PBEsol+D3(BJ) gives La4AgAuCu2Se8 (P2) (remark: doubtful: it includes the strain energy of another functional's geometry) an energy of mixing from La2AuCuSe4 and La2AgCuSe4 in the Pma2 structure of 0.382 meV/atom.